Simulation summary

## Zn segregated at the Σ9 (114)[1-10] symmetric tilt grain boundary in bcc Mo, most open Mo substitutional site, solute coverage 1/0.84 nm⁻²
r²SCAN results
remark: this method missed its lab check
segregation energy from substitutional solution in bulk molybdenum (negative when the solute is bound): -0.42 eV